Formula & Space group & Method & ΔH$_{f}$ [eV/atom] & observed \\
\hline
CdSiP$_{2}$ chalcopyrite & - & HSEsol & -0.27 & formation enthalpy = -108.8 kJ/mol, or -0.2819 eV/atom \\
Cs$_{3}$Sb$_{2}$Br$_{9}$ & P$\bar{3}$m1, #164 & rev-vdW-DF2 & -1.23 & - \\